{"formula": "scandium trialuminide (Al3Sc)", "sg": "Pm-3m", "case": "substrate-free layer, 1.02 nm thick, parallel to the (100) plane, thickness 5 atomic layers, two Al-terminated surfaces, plus an ordered top-side N adlayer, areal density 6 at./nm²", "xc": "RPBE on rescaled r2SCAN geometries", "remark": "this method missed its lab check on elements' work functions", "average work function of the top and bottom surfaces [eV]": 4.18}
{"formula": "wolfram (W)", "sg": "Im-3m", "case": "under equibiaxial tensile strain in the (111) plane, relaxed along the normal", "xc": "PBEsol", "remark": "past the first instability in r2SCAN", "mean in-plane true stress σ∥ (biaxial ε = 12%) [GPa]": 45.9, "mean in-plane true stress σ∥ (biaxial ε = 14%) [GPa]": 49.0, "mean in-plane true stress σ∥ (biaxial ε = 16%) [GPa]": 51.0, "mean in-plane true stress σ∥ (biaxial ε = 18%) [GPa]": 52.1, "mean in-plane true stress σ∥ (biaxial ε = 20%) [GPa]": 52.3, "mean in-plane true stress σ∥ (biaxial ε = 22%) [GPa]": 51.8}
{"formula": "Cl adsorbed at 4.0 nm⁻² on Ru(0001) bearing a 0.25 ML (2×2) adlayer of hcp-site O", "case": "A = 1.01 nm² per surface cell", "xc": "r2SCAN+rVV10", "remark": "a rebuilt layer, which a real surface needn't reach; from a provisional projection", "⟨ICOHP⟩ before modification (intact back bonds to O and Ru, surface Ru receiving 1 added Cl) [eV]": -1.58, "mean ICOHP of the unbroken Ru–O and Ru–Ru backbonds after surface modification (surface Ru bound to 1 of the added Cl atoms) [eV]": -1.57}
{"formula": "reaction OsI2(g) + e⁻ → OsI(g) + I⁻(g)", "xc": "B2GP-PLYP-D3(BJ)//ωB97X-D3(BJ)", "remark": "not checked against measurements; includes a large, rough spin-orbit shift", "thermochemical threshold Eth(0 K) [eV]": 0.16}
{"formula": "aqueous conversion of [Hf(C6H4O2)(OH)3(H2O)]⁻ (distorted octahedral, singlet, ligand bound by 2 phenolic O) to [Hf(C6H4O2)(OH)3]⁻ (trigonal bipyramidal, singlet, ligand bound by 2 phenolic O)", "case": "balanced by liquid water; ligand, in any protonation state: catecholate", "xc": "ωB97M-V/SMD//B3LYP-D4 with no outer waters", "remark": "not checked against measurements", "standard Gibbs energy change (ΔG°, 25 °C) [kJ mol⁻¹]": 13.7}
{"formula": "layered hexagonal phase of AlN containing magnesium at 25% and hafnium at 25% of the cation sites, constrained to stay flat", "case": "0 GPa, Al24Mg12Hf12N48 quasirandom supercell, single configuration", "xc": "LDA", "remark": "not checked against measurements", "energy relative to the wurtzite phase [meV per formula unit]": -2.5}
{"formula": "C54 TiSi2(001) with one adsorbed N atom per cell", "case": "157 Å² surface cell, with a the shortest axis and c the longest", "xc": "r2SCAN", "remark": "the bare face reconstructs in this cell", "mean length of the Si–N bonds joining the added atoms to the substrate [Å]": 1.75, "mean length of the Ti–N bonds joining the added atoms to the substrate [Å]": 2.39}
{"formula": "Nb5Ga3", "sg": "I4/mcm", "xc": "r2SCAN", "lattice parameter along the a axis [Å]": 10.317, "unit-cell parameter c [Å]": 5.055, "measured": "a = 10.32, c = 5.06 Å (W5Si3 type)"}
{"formula": "surface reaction MoO(NH)(OH)Cl2(ads) → MoO(NH)(OH)Cl(ads) + Cl(ads) on the Mo/N-terminated (001) plane of β-Mo2N", "xc": "rev-vdW-DF2", "remark": "this method puts whole depositions too far uphill", "reaction energy E_rxn, non-interacting separate adsorbates [eV]": -0.91}
{"formula": "the gas-phase ligand exchange AlF3 + Zn(C2H5)2 → Al(C2H5)F2 + Zn(C2H5)F", "xc": "PBE0-D3(BJ)//ωB97X-D3(BJ)", "remark": "not checked against measurements; the saddle lies below the separated products; part of the path wasn't followed, so the barrier may be higher", "enthalpy of the singlet transition state relative to the separated reactants at 298 K [kJ mol⁻¹]": -92.6}
{"formula": "gaseous AuMe(C2H4)", "case": "name: (ethylene)(methyl)gold", "xc": "PBE0-D3(BJ)//ωB97X-D3(BJ)", "remark": "not checked against measurements", "VIE [eV]": 8.70, "adiabatic ionization energy (AIE) [eV]": 8.50, "adiabatic electron affinity EA_ad [eV]": 0.18, "VDE (anion) [eV]": 1.35}
{"formula": "a-Si3N4 surface bearing 4.3 NH2 groups and 4.3 NH groups per nm²", "case": "reaction N-H* + Ru(EtCp)2 → N-Ru(EtCp)* + EtCpH (Ru(EtCp)2 = bis(ethylcyclopentadienyl)ruthenium) at a full inhibitor layer of butanoic acid (bound by nPrCOOH + NH2* → C4H7O2* + NH3; 4.3 per nm²), slab cell with a surface area of 1.16 nm²", "xc": "HSE06-D3(BJ)//r2SCAN+rVV10", "remark": "not checked against measurements; from a constrained structure, not a true saddle; its edge-sharing tetrahedra may be unusually reactive; one patch of a glass that a learned potential made; the slab has a lower form", "TS energy relative to separated reactants [eV]": 5.74, "barrier height measured from the adsorbed state [eV]": 6.56, "transition-state energy difference between the inhibited and uninhibited surfaces (inhibited − uninhibited, each at its best site) [eV]": 4.07}